Simulation summary

α-cristobalite SiO$_{2}$(101) with a single-silanol surface concentration of 4.9 × 10¹⁴ cm⁻², reaction O-Si(SiCl3)Cl2* + H2O2 → O-Si(SiCl3)Cl(OOH)* + HCl (co-reactant's ligand exchange; following O-H* + Si2Cl6 → O-Si(SiCl3)Cl2* + HCl; the grafted Si is bonded to one O of the surface; SiCl3 = trichlorosilyl), periodic cell with a 1.63 nm² cross section by HSE06-D3(BJ)//r²SCAN+rVV10 with a CCSD(T) cluster correction (remark: r2SCAN+rVV10 missed its lab check on barriers) => energy barrier relative to the adsorbed reactants 1.02 eV, saddle-point energy relative to the reactant asymptote 0.42 eV, E(TS) − E(adsorbed products) 0.84 eV, effective activation barrier E$_{eff}$ (maximum height of any state above any preceding state, desorption included) 1.02 eV
H:Si(100)-2×1 with both atoms of every dimer singly terminated, reaction Si-H* + Ti(C5Me5)(OMe)3 → Si-Ti(C5Me5)(OMe)2* + MeOH (ligand exchange on a hydrogen-ended surface), periodic cell with a 1.18 nm² cross section by RPBE//r²SCAN+rVV10 (remark: not checked against measurements; the saddle may be that of another motion) => energy barrier relative to the adsorbed reactants 1.32 eV, saddle-point energy relative to the reactant asymptote 2.01 eV, E(TS) − E(adsorbed products) -0.28 eV, effective activation barrier E$_{eff}$ (maximum height of any state above any preceding state, desorption included) 2.29 eV
β-Si$_{3}$N$_{4}$(0001) terminated with 6.0 NH$_{2}$ and 6.0 NH groups per nm², reaction N-SiMe(NMe2)2* + NH3 → N-SiMe(NH2)(NMe2)* + HNMe2 (co-reactant's ligand exchange; following N-H* + SiMe(NMe2)3 → N-SiMe(NMe2)2* + HNMe2; the grafted Si is bonded to one NH of the surface), periodic cell with a 1.50 nm² cross section by rev-vdW-DF2//r²SCAN+rVV10 (remark: r2SCAN+rVV10 missed its lab check on barriers) => energy barrier relative to the adsorbed reactants 1.61 eV, saddle-point energy relative to the reactant asymptote 1.20 eV, E(TS) − E(adsorbed products) 1.50 eV
amorphous phase of La$_{2}$Hf$_{2}$O$_{7}$, reaction La-O + H2O → La-OH + H-O of one molecule with one La-O bond, for one 2.5 Å La–O bond giving a low product, where the attacked La has 7 O nearest neighbours and the leaving O has 2 Hf and 1 La at 105° and 108° to the bond by rev-vdW-DF2 on r²SCAN+rVV10 geometries (remark: barely checked against measurements; a learned potential made the glass; other bonds change too; probably about 0.2 eV too low, to judge by coupled cluster on molecules; the search is unsure in glasses with a metal; next to no barrier is left with zero-point energy; the attacked bond doesn't fully break) => ΔE‡ relative to the molecule's lowest minimum beside the bond 0.11 eV
amorphous InGaZnO4 with 6.9 OH per nm², reaction O-H* + Si2H6 → O-SiH3* + SiH4 (first ligand exchange), 1.16 nm² cell by rev-vdW-DF2//r²SCAN+rVV10 (remark: r2SCAN+rVV10 missed its lab check on barriers; one patch of a glass that a learned potential made) => energy barrier relative to the adsorbed reactants 1.07 eV, saddle-point energy relative to the reactant asymptote 0.59 eV, E(TS) − E(adsorbed products) 1.93 eV, effective activation barrier E$_{eff}$ (maximum height of any state above any preceding state, desorption included) 1.07 eV
Ge(111) surface with each topmost Ge atom bonded to one H atom, etch step (*Ge)2Ge(OH)2 + HF(g) → (*Ge)GeF(OH)2 + *GeH (HF breaking the Ge-Ge back bond; once the site has reacted with 1 H2O), periodic slab with a lateral area of 1.25 nm² by RPBE//r²SCAN+rVV10 (remark: r2SCAN+rVV10 missed its lab check on barriers; a higher saddle may lie on the way) => activation barrier relative to the adsorbed reactants 1.87 eV, saddle-point energy relative to the separated-reactant asymptote 1.49 eV, activation energy of the reverse reaction 1.24 eV
β-ZrF$_{4}$ ($\bar{1}$11) surface, ligand transfer F* + B(CH3)3 → CH3* + BF(CH3)2, which hands CH3 to a top Zr atom (originally bonded to 6 F), lateral cell area of 1.80 nm² by RPBE//r²SCAN+rVV10 (remark: r2SCAN+rVV10 missed its lab check on barriers; a lower path may exist) => activation barrier relative to the adsorbed state 1.27 eV, saddle-point energy relative to the separated reactants 1.53 eV, reverse reaction barrier with the products still adsorbed 0.20 eV, max_(i<j) (E$_{j}$ − E$_{i}$) along the reaction path, including desorption 1.53 eV
BPSG (Si$_{28}$B$_{6}$P$_{4}$O$_{75}$ model, Si:B:P = 14:3:2), reaction P=O + HCl → P(Cl)-OH of one molecule with one P=O bond, average of 2 typical bonds by r²SCAN+rVV10 (remark: barely checked against measurements; the glass is a bond-switching model; probably about 0.2 eV too low, to judge by coupled cluster on molecules; many such bonds gave no path; the molecule may have easier ways to react) => ΔE‡ relative to the molecule's lowest minimum beside the bond 1.36 eV